First-principles data

Compound; Case; Functional; Remark; Result
W(110) (clean surface); "reaction [C3H4F3S]* + HfCl4 → Cl* + [C3H4F3S]HfCl3 at a full inhibitor layer of CF3C2H4SH (bound by CF3C2H4SH → C3H4SF3* + ½ H2; 6.1 per nm²), A = 1.48 nm², P = 10 Pa"; transition-state theory on r2SCAN+rVV10; "not checked against measurements; a structure isn't fully relaxed; from a constrained structure, not a true saddle; the final products' energy is unknown; with estimated vibrations"; "log10 of the site-normalized net reaction rate in s⁻¹ at 150 °C, with competing channels neglected -53.4; log10 of the site-normalized net reaction rate in s⁻¹ at 250 °C, with competing channels neglected -43.5; log10 of the site-normalized net reaction rate in s⁻¹ at 350 °C, with competing channels neglected -36.7"
(0001) surface of β-Si3N4 bearing 6.0 chlorine atoms and 6.0 NH groups per square nanometer; reaction N-H* + HfCp(NMe2)3 → N-Hf(C5H5)(NMe2)2* + HNMe2 (HfCp(NMe2)3 = (cyclopentadienyl)tris(dimethylamido)hafnium), A = 1.50 nm², P = 10 Pa; transition-state theory on rev-vdW-DF2//r2SCAN+rVV10; "this method missed its lab check on sticking probabilities; a higher saddle may lie on the way; an unconfirmed saddle; an upper limit; the final products' energy is unknown; the product isn't quite the equation's; with estimated vibrations"; "log10 of the site-normalized net reaction rate in s⁻¹ at 150 °C, with competing channels neglected -40.9; log10 of the site-normalized net reaction rate in s⁻¹ at 250 °C, with competing channels neglected -34.3; log10 of the site-normalized net reaction rate in s⁻¹ at 350 °C, with competing channels neglected -29.8; log10 of the site-normalized net reaction rate in s⁻¹ at 450 °C, with competing channels neglected -26.5"